Computed values

KNbN2 in P212121, #19 | r2SCAN | E_f: -1.0 eV per atom
Sc9Pt10 in P4/m, #83 | r2SCAN | E_f: -1.2 eV per atom
Ni9Sc2O12 in C2/m, #12 | r2SCAN+U | E_f: -1.8 eV per atom
Sc3PtCuAgSn2Sb in P3m1, #156 | r2SCAN | E_f: -0.8 eV per atom
Ba3Ca2CuV3O13 in P63/m | r2SCAN | E_f: -2.9 eV per atom
LiBaSr2CuSc2O5Te2 in I-4m2 | r2SCAN | E_f: -2.7 eV per atom
K2PdSe2 in Immm, #71 | r2SCAN | E_f: -1.1 eV per atom
Ta2NiS6 in Cc, #9 | r2SCAN+rVV10 | E_f: -1.0 eV per atom
Ti2P3 in P63/mmc, no spin | r2SCAN | E_f: -0.7 eV per atom
ZnNi3O4 in I4/mmm, #139 | HSE06 | E_f: -1.5 eV per atom
Zn in P63/mmc, #194 | r2SCAN+rVV10 | E_f: 0.0 eV per atom
chalcopyrite-type CuPN2 | r2SCAN | E_f: -0.3 eV per atom